Simulation summary

CaPt4Ge12 (space group Im-3) was studied in a learned potential, quasi-harmonic to first order, on a structure that the potential relaxed and DFT didn't, where its orientationally averaged coefficient of linear thermal expansion α at room temperature from a machine-learned interatomic potential equals 8.8 10⁻⁶/K, its MLIP-predicted mean CLTE, 300 K to 1000 K equals 9.2 10⁻⁶/K, its mean Grüneisen constant at room temperature using a machine-learned force field equals 1.45, its thermal pressure coefficient at room temperature from a machine-learning potential equals 3.05 MPa/K, its linear thermal expansion coefficient along the a axis at room temperature from a machine-learning potential equals 8.8 10⁻⁶/K and its linear thermal expansion coefficient along the b axis at room temperature from a machine-learned potential equals 8.8 10⁻⁶/K.